Calculated properties

We ran PBEsol+D3(BJ) on a Ga dopant on a Zn site (site 2 of 3) in Hg3 S2 Se4 Zn3 (space group P3m1) (sublattice concentration 1/12) and found that its calculated occupied-unoccupied gap is 0.000 eV.
When a neutral Zn vacancy in Cd3ZnO4 (space group Cmmm) (32-atom cell) is calculated with DFT (PBEsol), the calculated occupied-unoccupied gap is 0.000 eV.
When Ta substituting for Sn in rock-salt SnSe (space group Fm-3m) (1 in 16) is calculated with MS1 (remark: doubtful: the moment doesn't fit the electron count, so bands are partly filled on this k-mesh), the calculated occupied-unoccupied gap is 0.000 eV.
We ran HSE06 hybrid DFT on As substituting for Se (next to 1 Cd and 3 Hg) in Cd2HgSSe2 (space group P3m1) (1 in 8) and found that its calculated occupied-unoccupied gap is 0.000 eV.
We ran HISS on a neutral Al monovacancy (site 4 of 4) in Al4 Cd1 P4 Se1 (space group R3m) (40 atoms/cell) and found that its calculated occupied-unoccupied gap is 0.000 eV.
We ran r²SCANh on Si substituting for P in CsNaCuP (space group P21/m) (1 in 8) and found that its calculated occupied-unoccupied gap is 0.775 eV, its net magnetic moment of the simulation cell (spin only) is 1 μ_B and its largest single-site spin moment (m<sub>max</sub>) is 0.182 μ_B.
When a Mn dopant on an Al site in orthorhombic perovskite scandium orthoaluminate (sublattice concentration 1/8) is calculated with r²SCAN+rVV10, the calculated occupied-unoccupied gap is 1.105 eV.
When a Sn dopant on an In site in Al3 In1 N2 P2 (space group Pm) (sublattice concentration 1/4) is calculated with DFT-LDA, the calculated occupied-unoccupied gap is 0.000 eV.
We ran DFT (PBEsol) on V substituting for Ti (site 3 of 3) in ZrTi3C2Se2 (space group P3m1) (8.33% V) and found that its calculated occupied-unoccupied gap is 0.000 eV.
When a Pt dopant on a Ga site in TlSe-type InGaTe<sub>2</sub> (sublattice concentration 1/8) is calculated with DFT-LDA, the calculated occupied-unoccupied gap is 0.000 eV.
When a neutral C monovacancy (next to 2 C) in C3 Cl4 Se2 (space group P2<sub>1</sub>/m) (36 atoms/cell) is calculated with DD-RSH-CAM, the calculated occupied-unoccupied gap is 2.044 eV, the net magnetic moment of the simulation cell (spin only) is 0.000 μ_B and the largest single-site spin moment (m<sub>max</sub>) is 0.522 μ_B.
We ran r2SCAN meta-GGA on a Hf dopant on a Nb site in niobyl arsenate (NbAsO<sub>5</sub>) (space group P4/n) (sublattice concentration 1/4) (remark: doubtful: the cell's symmetry or starting geometry may have kept it from a lower structure) and found that its calculated occupied-unoccupied gap is 0.000 eV.
When a C dopant on a N site in Al1 Ga3 N3 P1 (space group R3m) (sublattice concentration 1/12) is calculated with PBEsol+D3(BJ) (remark: doubtful: the moment doesn't fit the electron count, so bands are partly filled on this k-mesh), the calculated occupied-unoccupied gap is 0.000 eV.
We ran HSE06 hybrid DFT on a Pt dopant on an Al site (site 2 of 2) in calcium monoaluminate (CaAl<sub>2</sub>O<sub>4</sub>) (space group P2<sub>1</sub>/m) (doped with 6.25% platinum) and found that its calculated occupied-unoccupied gap is 2.739 eV, its net magnetic moment of the simulation cell (spin only) is 1 μ_B and its largest single-site spin moment (m<sub>max</sub>) is 0.612 μ_B.
When a Te dopant on a Sb site in Bi1 Ga1 La1 Sb1 (space group C222<sub>1</sub>) (doped with 25% tellurium) is calculated with HSE06 hybrid DFT, the calculated occupied-unoccupied gap is 0.000 eV.
We ran DFT (PBEsol) on Cd3 Hg3 Se8 Zn2 (space group Cmm2) and found that its calculated occupied-unoccupied gap is 0.020 eV.
We ran DFT-LDA on an As dopant on a Se site in a sheet of cobalt monoselenide (CoSe) (sublattice concentration 1/18) and found that its calculated occupied-unoccupied gap is 0.000 eV.
When a Cu dopant on a W site in scheelite-type barium tungsten oxide (space group I4<sub>1</sub>/a) (doped with 25% copper) is calculated with mBJ, the calculated occupied-unoccupied gap is 1.871 eV.
When a Pd dopant on a Cu site in cupric molybdate-III (sublattice concentration 1/4) is calculated with r2SCAN meta-GGA (remark: not the ground state; doubtful), the calculated occupied-unoccupied gap is 0.429 eV.
We ran DFT-LDA on Rb2CdGe (space group Cmcm) and found that its calculated occupied-unoccupied gap is 0.095 eV.
When a F dopant on an O site in inverse perovskite Sr<sub>3</sub>SnO (sublattice concentration 1/7) is calculated with r2SCAN meta-GGA, the calculated occupied-unoccupied gap is 0.000 eV.
We ran HSE06 hybrid DFT on a neutral Cu monovacancy in a sheet of copper trifluoride (CuF<sub>3</sub>) (32 atoms/cell) (remark: doubtful: two programs disagree under PBEsol) and found that its calculated occupied-unoccupied gap is 2.557 eV, its net magnetic moment of the simulation cell (spin only) is 11 μ_B and its largest single-site spin moment (m<sub>max</sub>) is 1.283 μ_B.
We ran DFT (PBEsol) on a Sb dopant on a P site in Ba1 Mn1 P2 Se8 (space group P-3) (sublattice concentration 1/6) and found that its calculated occupied-unoccupied gap is 0.000 eV.
When a Mn dopant on a Bi site in Bi1 La2 Sb1 Te2 (space group P-4m2) (sublattice concentration 1/4) is calculated with HSE06 hybrid DFT (remark: doubtful: the moment doesn't fit the electron count, so bands are partly filled on this k-mesh), the calculated occupied-unoccupied gap is 0.000 eV, the net magnetic moment of the simulation cell (spin only) is 5.007 μ_B and the largest single-site spin moment (m<sub>max</sub>) is 4.718 μ_B.
When a Sb dopant on a Si site (site 4 of 4) in silicon(IV) oxide (SiO<sub>2</sub>) (space group C2) (doped with 12.5% antimony) is calculated with DD-RSH-CAM, the calculated occupied-unoccupied gap is 5.525 eV, the net magnetic moment of the simulation cell (spin only) is 1 μ_B and the largest single-site spin moment (m<sub>max</sub>) is 0.250 μ_B.
When a P dopant on a Se site (site 2 of 6) in Al1 In3 Se6 (space group Cm) (sublattice concentration 1/18) is calculated with DFT-LDA, the calculated occupied-unoccupied gap is 0.054 eV.
We ran r²SCAN+rVV10+SOC on a Cl dopant on a Te site (site 1 of 3) in S4 Sn3 Te4 Ti1 (space group Cm) (sublattice concentration 1/8) and found that its calculated occupied-unoccupied gap is 0.000 eV.
We ran rev-vdW-DF2 on a Sn dopant on a Sb site (next to 4 In) in As4 Ga3 In3 Sb2 (space group Pmm2) (sublattice concentration 1/4) and found that its calculated occupied-unoccupied gap is 0.000 eV.
We ran DSH on a neutral Mg monovacancy in Cd2 Mg1 Te4 Zn1 (space group Pmm2) (32 atoms/cell) and found that its calculated occupied-unoccupied gap is 0.000 eV.
We ran r²SCAN+rVV10 on the neutral Zr self-interstitial in At6 V1 Zr1 (space group P-31m) (24 atoms/cell) and found that its calculated occupied-unoccupied gap is 0.000 eV.
We ran HSE06 hybrid DFT on an Al dopant on a Zn site (site 5 of 6) in Cd2 S5 Te3 Zn6 (space group P3m1) (sublattice concentration 1/18) and found that its calculated occupied-unoccupied gap is 0.000 eV.
When a Hf dopant on a Ca site (site 1 of 3) in Ca6 O1 Si2 (space group P2<sub>1</sub>/c) (sublattice concentration 1/24) is calculated with HSE06 hybrid DFT, the calculated occupied-unoccupied gap is 0.113 eV, the net magnetic moment of the simulation cell (spin only) is 2 μ_B and the largest single-site spin moment (m<sub>max</sub>) is 0.257 μ_B.